DFT results

Ag16Hg7MnSn8Se8S24 (Cm) was studied in r²SCAN+rVV10, where its bulk modulus equals 52 GPa. NiCu2Zn5 (P4/mmm) was studied in r²SCAN+rVV10, where its bulk modulus equals 140 GPa. CaY2O2 (I4/mmm) was studied in r²SCAN+rVV10, where its bulk modulus equals 44 GPa. Within DFT-PBEsol, Sc2GaTe (Cmcm) is found to have a bulk modulus of 74 GPa. Within r²SCAN+rVV10, KTl4Se2I (I4/mcm) is found to have a bulk modulus of 24 GPa. Ti2ZnO (Cmcm) was studied in DFT-r2SCAN, where its bulk modulus equals 158 GPa. Ir5Ge7 (I4mm) was studied in DFT-r2SCAN, where its bulk modulus equals 188 GPa. Mg4CdFe3P16O48 (P-1) was studied in r²SCAN+U, where its bulk modulus equals 67 GPa.